DFT results

- indium gallium oxide (amorphous, 2 In per 1 Ga), O atom (bonded to 3 In and 1 Ga; 3.64 Å from the defect) at an O vacancy holding two H (charge +2; as one H on metal and a hydroxyl; the missing O was bonded to 2 In and 2 Ga; nearest metals Ga at 1.9 Å, In at 2.2 Å, In at 2.3 Å, Ga at 3.3 Å and Ga at 3.5 Å): LAK on r2SCAN geometries (remark: such values missed their lab check; a learned potential made the glass) quadrupole coupling C_Q of ¹⁷O 1.37 MHz
- amorphous Ga-Zn oxide (Ga:Zn = 2:1), O atom (bonded to 3 Ga; 3.01 Å from the defect) at an O vacancy (charge 0; the missing O was bonded to 2 Ga and 1 Zn; nearest metals Ga at 1.5 Å, Ga at 1.5 Å, Zn at 2.3 Å, Ga at 2.9 Å and Ga at 3.3 Å): LAK on r2SCAN geometries (remark: such values missed their lab check; a learned potential made the glass) quadrupole coupling C_Q of ¹⁷O 5.38 MHz